DFT results

ScAl2 (P6/mmm); DFT (PBEsol); near-Fermi-level density of states (DOS, window half-width ≈ 0.2 eV): 0.388 states/eV per atom; mean magnitude of the group velocity on the Fermi surface: 5.391 10⁵ m/s
Ba2Ni2Pd2Sb3 (I-4m2), in the Ba2Pt2Pd2Sb3 lattice; DFT (r2SCAN); near-Fermi-level density of states (DOS, window half-width ≈ 0.2 eV): 0.598 states/eV per atom; isotropic shear modulus μ (Hill approximation): 27.58 GPa; Hill-averaged Young's modulus: 71.17 GPa; elastic stiffness coefficient c11: 92.06 GPa; elastic stiffness coefficient c12: 36.10 GPa; elastic stiffness coefficient c13: 40.15 GPa
anti-CdI2-type CTa2; LAK; near-Fermi-level density of states (DOS, window half-width ≈ 0.2 eV): 0.213 states/eV per atom; mean magnitude of the group velocity on the Fermi surface: 5.598 10⁵ m/s
VMnIrRh (Pmmm); N12 (remark: doubtful); near-Fermi-level density of states (DOS, window half-width ≈ 0.2 eV): 0.877 states/eV per atom; mean magnitude of the group velocity on the Fermi surface: 4.095 10⁵ m/s; spin polarisation in the vicinity of the Fermi level: -28.80 %; largest local spin magnetic moment μ_spin: 1.993 μ_B
TiAg (I4_1/amd); PBEsol+SOC; near-Fermi-level density of states (DOS, window half-width ≈ 0.2 eV): 1.097 states/eV per atom; largest local spin magnetic moment μ_spin: 1.012 μ_B; maximum magnitude of the site-projected orbital moment: 0.007 μ_B; E − E(P4/mmm): 52.75 meV per atom
Mn5Pd (Amm2); DFT (r2SCAN); near-Fermi-level density of states (DOS, window half-width ≈ 0.2 eV): 1.220 states/eV per atom
CGeSi (P-3m1); MS2; near-Fermi-level density of states (DOS, window half-width ≈ 0.2 eV): 0.138 states/eV per atom
BaAu2Al2 (I4/mmm), at 0.5 GPa; DFT (r2SCAN); near-Fermi-level density of states (DOS, window half-width ≈ 0.2 eV): 0.592 states/eV per atom; H − H(P4/nmm): 65.93 meV per atom
Co7Ag (Fm-3m); LDA (VWN); near-Fermi-level density of states (DOS, window half-width ≈ 0.2 eV): 1.287 states/eV per atom; spin polarisation in the vicinity of the Fermi level: -78.05 %; largest local spin magnetic moment μ_spin: 1.674 μ_B
B19 TiPd (Pmma), +1% uniaxial strain along [001], other dimensions held; rev-vdW-DF2; near-Fermi-level density of states (DOS, window half-width ≈ 0.2 eV): 1.138 states/eV per atom; mean magnitude of the group velocity on the Fermi surface: 3.007 10⁵ m/s
V3NbRu2 (P4/mmm); DFT (r2SCAN); near-Fermi-level density of states (DOS, window half-width ≈ 0.2 eV): 1.057 states/eV per atom; isotropic shear modulus μ (Hill approximation): 66.44 GPa; Hill-averaged Young's modulus: 182.2 GPa; elastic stiffness coefficient c11: 339.0 GPa; elastic stiffness coefficient c12: 210.0 GPa; elastic stiffness coefficient c13: 163.6 GPa
PbGe3 (I-42d); DFT (PBEsol); near-Fermi-level density of states (DOS, window half-width ≈ 0.2 eV): 0.091 states/eV per atom
Au4CuGa (Cmmm); optB86b-vdW; near-Fermi-level density of states (DOS, window half-width ≈ 0.2 eV): 0.330 states/eV per atom
Ni2In (P-3m1); mBEEF; near-Fermi-level density of states (DOS, window half-width ≈ 0.2 eV): 0.655 states/eV per atom; E − E(P63/mmc): -27.55 meV per atom
CSe2 (P-3m1); hybrid DFT (HSE06); near-Fermi-level density of states (DOS, window half-width ≈ 0.2 eV): 0.481 states/eV per atom; mean magnitude of the group velocity on the Fermi surface: 7.452 10⁵ m/s
TiC (P-6m2), in the MoC lattice; GW (G0W0@PBEsol); near-Fermi-level density of states (DOS, window half-width ≈ 0.2 eV): 0.185 states/eV per atom
Ti2MoCu6 (P6/mmm), at 4.5 GPa; DFT (PBEsol); near-Fermi-level density of states (DOS, window half-width ≈ 0.2 eV): 0.376 states/eV per atom
WV2C (Cmcm), in the NbV2C lattice; DFT (r2SCAN); near-Fermi-level density of states (DOS, window half-width ≈ 0.2 eV): 0.464 states/eV per atom
Pd3S (Cmcm), -1% (010) biaxial strain; r2SCAN-L; near-Fermi-level density of states (DOS, window half-width ≈ 0.2 eV): 0.370 states/eV per atom
Hf3ZrBi2P2 (P3m1); OFR2; near-Fermi-level density of states (DOS, window half-width ≈ 0.2 eV): 0.261 states/eV per atom
NiAg8 (I4/mmm); DFT (r2SCAN) (remark: doubtful: the k-mesh, or the interpolation on it, may be too coarse); near-Fermi-level density of states (DOS, window half-width ≈ 0.2 eV): 0.317 states/eV per atom
IrRh6In (P4/mmm), under uniaxial strain of -1.5% in the [001] direction; DFT (r2SCAN); near-Fermi-level density of states (DOS, window half-width ≈ 0.2 eV): 0.848 states/eV per atom; E_strain: 2.682 meV per atom; uniaxial stress σ (positive in tension): -3.833 GPa
Nb6MoRh (Pmmm); mBEEF (remark: doubtful: the k-mesh, or the interpolation on it, may be too coarse); near-Fermi-level density of states (DOS, window half-width ≈ 0.2 eV): 0.621 states/eV per atom
WRu4NiAl2 (R-3m), -2.4% biaxial strain in the (10-10) plane; hybrid DFT (HSE06); near-Fermi-level density of states (DOS, window half-width ≈ 0.2 eV): 0.432 states/eV per atom; E_strain: 25.75 meV per atom; avg. in-plane stress (+ = tension): -13.36 GPa